| Crystal | Symmetry | Theory | Result |
|---|---|---|---|
| RhSr$_2$ | I4/mcm | r²SCAN | volume 31 A^3/atom |
| InKBr$_2$ | Cmcm | r²SCAN with independent particles and HSE06's gap | difference in optical absorption threshold between polarizations 0.55 eV; high-frequency dielectric constant ε$_∞$ in the independent-particle approximation 4.76; theoretical maximum solar cell efficiency for a film 500 nm thick 19.5 %; α at λ = 589 nm 5.29 per μm |